Computed values

| compound | space group | system | functional | remark | result |
|---|---|---|---|---|---|
| GdFClI | R3m | - | rVV10 | without LO-TO splitting | highest zone-center phonon frequency 326 cm-1 |
| Au6Hg2Pt3Zn | Cmm2, #35 | +2% biaxial strain in the (100) plane, other dimensions held | PET-OMat-S (machine-learned potential) | - | energy relative to the unstrained cell 10.47 meV/atom; mean in-plane stress, positive in tension 4.449 GPa |
| Co4NiPt | P6/mmm, #191 | at 9 GPa | MS-B86bl | - | net magnetic moment 1.5 μB/atom |
| Mo5NbW2 | I4/mmm, #139 | - | r2SCAN meta-GGA | - | density of states within about 0.2 eV of the Fermi level 0.508 states/eV per atom |